First-principles data

compound  space group  system  method  result  measured
Co5Cu  P-3m1  +1.6% biaxial strain in (0001), no Poisson relaxation  MACE-MPA-0 (machine-learned potential)  energy relative to the unstrained structure 7.701 meV/atom; ⟨σ∥⟩ (tension positive) 6.607 GPa  -
cubic barium titanate  Pm-3m  at 4 GPa, relaxed from Imma  HSEsol  calculated band gap 3.27 eV  BaTiO3 (Pm-3m) at ambient pressure: band gap 3.41 eV (thermal gap from high-temperature equilibrium conductivity (above 600 C), conductivity minimum vs PO2)